DFT results

r2SCAN + Landauer transport run on the C11b MoSi2(110) / one sheet of graphene / C11b MoSi2(110) junction, listed from the bottom up, matched at 4:13:4 surface cells, strained by up to 1.1%, each crystal's close-packed rows turned from the last one's by 16° then 16°, taking the sheet's zigzag rows (remark: this method missed its lab check on sharp joins of pure metals; an idealized interface; sensitive to the cell, as the crystal has few channels) finished: areal resistance = 14.7 fΩ m², R̄ = 62.6 %, conductance per area from the Landauer formula = 0.04263 ×10¹⁵ S/m²
PBEsol + Landauer transport run on Σ33 (225)[1-10] symmetric tilt grain boundary in rock-salt TiN (remark: the same calculation in r2SCAN missed its lab check on pure metals' clean boundaries) finished: areal resistance = 1.82 fΩ m², R̄ = 69.6 %, conductance per area from the Landauer formula = 0.3819 ×10¹⁵ S/m²
PBEsol + Landauer transport run on Σ41 (338)[1-10] symmetric tilt grain boundary in bcc Ta (remark: the same calculation in r2SCAN missed its lab check; may depend on the cell's size) finished: areal resistance = 0.701 fΩ m², R̄ = 55.7 %, conductance per area from the Landauer formula = 0.7936 ×10¹⁵ S/m²
r2SCAN + Landauer transport run on fcc Rh(001)/Cl (6.9 atoms/nm²)/fcc Rh(001) interface, layers listed bottom to top, close-packed directions aligned (remark: this method missed its lab check on sharp joins of pure metals; an idealized interface; it has moments that may be an artifact) finished: areal resistance = 0.526 fΩ m², R̄ = 55.4 %, conductance per area from the Landauer formula = 1.055 ×10¹⁵ S/m²
PBEsol + Landauer transport run on Σ3 (110) twist grain boundary in L12 Al3Sc (remark: the same calculation in r2SCAN missed its lab check on pure metals' clean boundaries) finished: areal resistance = 2.16 fΩ m², R̄ = 55.4 %, conductance per area from the Landauer formula = 0.2561 ×10¹⁵ S/m²
LAK + Landauer transport run on the Si-terminated fluorite CoSi2(111) / 11.4 F atoms per nm² / Si-terminated fluorite CoSi2(111) junction, listed from the bottom up, close-packed rows parallel, the two leads aligned (remark: the same calculation in r2SCAN missed its lab check on sharp joins of pure metals; an idealized interface; tunneling, so only an order of magnitude; a lower structure may exist) finished: areal resistance = 263 fΩ m², R̄ = 99.5 %, conductance per area from the Landauer formula = 0.003784 ×10¹⁵ S/m²
r2SCAN + Landauer transport run on L12 Al3Sc(111) / about 10 Å of melt-quenched TiN / L12 Al3Sc(111) junction, mean of 3 small samples, listed from the bottom up, close-packed rows parallel, the two leads twinned (remark: this method missed its lab check on sharp joins of pure metals; a learned potential made the glass; the film has reacted with the leads; it has moments that may be an artifact) finished: areal resistance = 5.43 fΩ m²
PBEsol + Landauer transport run on the fcc Cu(111) / bcc Mo(110) junction, the lowest in energy of 3 small samples, listed from the bottom up, matched at 10:8 surface cells, strained by up to 0.9%, each crystal's close-packed rows turned from the last one's by 6°, with about 50% of the atoms exchanged at random between the two interfacial planes (remark: the same calculation in r2SCAN missed its lab check on sharp joins of pure metals; the mixing is imposed, and needn't be stable) finished: areal resistance = 1.12 fΩ m², average reflection probability R for electrons incident from the lower Cu side = 54.7 %, average electron reflection coefficient, incident from the top Mo = 58.2 %, conductance per area from the Landauer formula = 0.5024 ×10¹⁵ S/m²
PBEsol + Landauer transport run on RuAl (CsCl structure) Σ3 (552)/(112)[1-10] ATGB (remark: the same calculation in r2SCAN missed its lab check on pure metals' clean boundaries; its magnetic state is unsure) finished: areal resistance = 1.52 fΩ m², electron reflection coefficient R (mean), (552) side incidence = 67.7 %, electron reflection coefficient R (mean), (112) side incidence = 67.4 %, conductance per area from the Landauer formula = 0.4455 ×10¹⁵ S/m²
LAK + Landauer transport run on Σ65 (740)[001] symmetric tilt grain boundary in fcc Ir (remark: the same calculation in r2SCAN missed its lab check) finished: areal resistance = 0.570 fΩ m², R̄ = 53.5 %, conductance per area from the Landauer formula = 0.9391 ×10¹⁵ S/m²
LAK + Landauer transport run on the asymmetric 33.6° grain boundary (-2 -13 5)/(-3 -3 2) (Σ33) in fcc Ag (remark: the same calculation in r2SCAN missed its lab check) finished: areal resistance = 0.177 fΩ m², electron reflection coefficient R (mean), (-2 -13 5) side incidence = 13.8 %, electron reflection coefficient R (mean), (-3 -3 2) side incidence = 13.2 %, conductance per area from the Landauer formula = 0.7591 ×10¹⁵ S/m²
PBEsol + Landauer transport run on fcc Cu(001) capped by fcc Ir(001), stacking from bottom to top, 10:9 coincidence cell, strain ≤ 1%, close-packed rows rotated by 18° from one crystal to the next (remark: the same calculation in r2SCAN missed its lab check; an idealized interface) finished: areal resistance = 0.841 fΩ m², average reflection probability R for electrons incident from the lower Cu side = 40.9 %, average electron reflection coefficient, incident from the top Ir = 68.8 %, conductance per area from the Landauer formula = 0.6515 ×10¹⁵ S/m²
r2SCAN + Landauer transport run on the hcp Ru(0001) / bcc Mo(110) junction, the lowest in energy of 3 small samples, listed from the bottom up, matched at 15:14 surface cells, strained by up to 1.4%, each crystal's close-packed rows turned from the last one's by 11°, with about 50% of the atoms exchanged at random between the two interfacial planes (remark: this method missed its lab check on sharp joins of pure metals; the mixing is imposed, and needn't be stable) finished: areal resistance = 0.912 fΩ m², average reflection probability R for electrons incident from the lower Ru side = 63.3 %, average electron reflection coefficient, incident from the top Mo = 48.2 %, conductance per area from the Landauer formula = 0.6112 ×10¹⁵ S/m²
PBEsol+SOC + Landauer transport run on the (20-23)[1-210] symmetric tilt grain boundary in hcp Re (remark: the same calculation in r2SCAN missed its lab check) finished: areal resistance = 1.24 fΩ m², R̄ = 55.0 %, conductance per area from the Landauer formula = 0.4425 ×10¹⁵ S/m²
PBEsol + Landauer transport run on Mo/Ti3SiN4/Mo sandwich with bcc (110) leads and ~10 Å of melt-quenched Ti3SiN4, most stable of 3 small samples, stacking sequence given bottom to top, close-packed rows aligned (remark: the same calculation in r2SCAN missed its lab check on sharp joins of pure metals; a learned potential made the glass) finished: areal resistance = 4.82 fΩ m², R̄ = 85.2 %, conductance per area from the Landauer formula = 0.1768 ×10¹⁵ S/m²
LAK + Landauer transport run on [1-210]-tilt symmetric grain boundary on (10-12) in hcp-Ru (remark: the same calculation in r2SCAN missed its lab check) finished: areal resistance = 0.550 fΩ m², R̄ = 49.0 %, conductance per area from the Landauer formula = 0.8918 ×10¹⁵ S/m²
LAK + Landauer transport run on Σ59 (7-13)[11-2] symmetric tilt grain boundary in fcc Cu (remark: the same calculation in r2SCAN missed its lab check) finished: areal resistance = 0.156 fΩ m², R̄ = 15.2 %, conductance per area from the Landauer formula = 0.9715 ×10¹⁵ S/m²
r2SCAN + Landauer transport run on Si substituting for Ti at the asymmetric 82° grain boundary (-1 3 -2)/(-1 0 1) in C54 TiSi2, lowest arrangement found, 4.97 antisite atoms per nm², with a the shortest axis and c the longest (remark: this method missed its lab check on pure metals' clean boundaries) finished: areal resistance = 2.53 fΩ m², electron reflection coefficient R (mean), (-1 3 -2) side incidence = 61.3 %, electron reflection coefficient R (mean), (-1 0 1) side incidence = 62.2 %, conductance per area from the Landauer formula = 0.2436 ×10¹⁵ S/m²
LAK + Landauer transport run on boundary in a bicrystal of WC-type TaN twinned on (31-44) (remark: the same calculation in r2SCAN missed its lab check on pure metals' clean boundaries; a lower structure may exist; sensitive to the cell, as the crystal has few channels) finished: areal resistance = 200 fΩ m², R̄ = 83.0 %, conductance per area from the Landauer formula = 0.004149 ×10¹⁵ S/m²
PBEsol+SOC + Landauer transport run on Σ3 (110) twist grain boundary in CsCl-type IrAl (remark: the same calculation in r2SCAN missed its lab check on pure metals' clean boundaries) finished: areal resistance = 10.0 fΩ m², R̄ = 75.3 %, conductance per area from the Landauer formula = 0.07525 ×10¹⁵ S/m²
r2SCAN + Landauer transport run on C11b MoSi2(110)/C/C11b MoSi2(110) junction with 7.1 C atoms/nm², layers listed bottom to top, close-packed directions aligned (remark: this method missed its lab check on sharp joins of pure metals; an idealized interface; sensitive to the cell, as the crystal has few channels; a lower structure may exist) finished: areal resistance = 7.93 fΩ m², R̄ = 47.1 %, conductance per area from the Landauer formula = 0.05939 ×10¹⁵ S/m²
r2SCAN + Landauer transport run on hcp Ru(0001) / P63/mmc Al3Ir(11-20) junction, stacking from bottom to top, 17:2 coincidence cell, strain ≤ 2.5%, close-packed rows rotated by 9° from one crystal to the next (remark: this method missed its lab check on sharp joins of pure metals; an idealized interface; sensitive to the cell, as the crystal has few channels) finished: areal resistance = 6.31 fΩ m², average reflection probability R for electrons incident from the lower Ru side = 93.5 %, average reflection probability of electrons arriving from the overlying Al3Ir = 44.3 %, conductance per area from the Landauer formula = 0.1090 ×10¹⁵ S/m²
r2SCAN + Landauer transport run on asymmetric 48.9° grain boundary (1 -4 0)/(-10 -2 7) (Σ51) in bcc Mo (remark: this method missed its lab check) finished: areal resistance = 1.02 fΩ m², electron reflection coefficient R (mean), (1 -4 0) side incidence = 56.4 %, electron reflection coefficient R (mean), (-10 -2 7) side incidence = 54.2 %, conductance per area from the Landauer formula = 0.5424 ×10¹⁵ S/m²
r2SCAN + Landauer transport run on the Σ43 (761)[-111] symmetric tilt grain boundary in bcc Nb (remark: this method missed its lab check) finished: areal resistance = 0.466 fΩ m², R̄ = 46.5 %, conductance per area from the Landauer formula = 0.9999 ×10¹⁵ S/m²